Co4Cu3CaO12 in No. 204, element: Cu by PBEsol, harmonic → one-dimensional root mean square displacement of copper atoms at 298 K (PBEsol) 0.059 Å